DFT results

We ran HSE06+D3(BJ) on PtMoS2Se2 (space group P-6m2) and found that its calculated bandgap is 0.00 eV.
We ran PBEsol on intermetallic BaMn2Sn2 (space group I4/mmm) ([100], [001] shear strain component = +1.5%) (remark: doubtful: a reported test of magnetic order or of stability may not show what is said of it; without LO-TO splitting) and found that its highest phonon wavenumber at q = 0 (without LO–TO splitting) is 218 cm⁻¹.
We ran HSE06 on BaPbLu4O8 (barium lead lutetium oxide) (space group Amm2) (-1.5% (001) biaxial strain) and found that its calculated minimum direct band gap is 4.235 eV.
When Zn5SSe3Te (space group R3m) is calculated with r²SCAN+rVV10, the directionally averaged hole effective mass (harmonic mean) is 0.316 m₀.
When CaNb2O6 (space group C2/m) is calculated with LDA, the heat of formation is -3.11 eV/atom. Measurements on CaNb2O6 (Pbcn) find a formation enthalpy of -2675.2 kJ/mol (298 K).
When inverse perovskite InLa3O (at a pressure of 1 GPa) is calculated with PBEsol, the DOS near E_F (about ±0.2 eV) is 0.615 states/eV per atom.
We ran LDA on BiAgOSe (space group P4/nmm) (-1.5% (110) biaxial strain) and found that its mean atomic volume is 18.0 Å³/atom.
We ran HSEsol on ZrRu4Zn2Ge (zirconium ruthenium zinc germanide) (space group P4/mmm) and found that its calculated bandgap is 0.00 eV.
When ZnCdSeTe (space group I2_12_12_1) (at a pressure of 8 GPa) is calculated with Stillinger-Weber (force field) (remark: without LO-TO splitting), the highest phonon wavenumber at q = 0 (without LO–TO splitting) is 330 cm⁻¹.
We ran PBEsol on MgAg2GeS4 (space group P-42m) (on the lattice of MgAg2SnS4) and found that its calculated minimum direct band gap is 0.545 eV.
We ran r2SCAN on CoLaPoO6 (space group P312) (+4.5% (0001) biaxial strain) (remark: doubtful) and found that its static relative permittivity is 17.8.
When intermetallic MnRh (space group Pm-3m) (+2.4% (110) biaxial strain, out-of-plane dimension fixed) is calculated with HSEsol, the lowest zone-centre optic mode frequency (negative when imaginary) is 206.3 cm⁻¹.